First-principles data

We ran DFT-r2SCAN on ScCaSb in P4/nmm and found that its DOS within ~0.4 eV of EF is 0.815 states/eV per atom.
We ran r2SCAN+D3(BJ)-ATM on fluorine substituting for nitrogen (site 1 of 3) in Zr₆N₅ in C2/m (substituted fraction x = 1/15) and found that its DOS within ~0.4 eV of EF is 0.360 states/eV per atom.